Computed values

r2SCAN meta-GGA predicts that Ba2Ir2Pt2B [Imm2] has a magnetization M of 0.00 μ_B/atom.